First-principles data

Q: What does rev-vdW-DF2 give for the band of the symmetric N-C stretch of CH3 bonded to N (mixed with the rock of CH3 bonded to N; one mode per cell) at the reacting site after the step O-H* + O-Hf(C5H5)(NMe2)2* → (O)2Hf(C5H5)(NMe2)* + HNMe2 (earlier: HfCp(NMe2)3 binds at O-H and loses NMe2 as HNMe2) on SiO2 (amorphous, surface OH: 4.1 nm⁻²) (1.5 nm² cell) (remark: one small patch, and a learned potential made the glass; the product may have lower forms)?
A: The mean length of the bonds involved in the stretch is 1.472 Å.

Q: What does r2SCAN+rVV10 give for the band of the Si-H stretch of SiH bonded to three Si (one mode per cell) at the reacting site after the step BH3(g) → BH2* + H* (at neighbouring atoms of two dimers in one row (bare Si and bare Ge)) on clean Si(001)-2×1 (2.4 nm² cell) (remark: the product may have lower forms)?
A: The mean length of the bonds involved in the stretch is 1.492 Å and the bond-parallel Cartesian force constant k_∥ between the two bonded atoms is 16.1 eV/Å².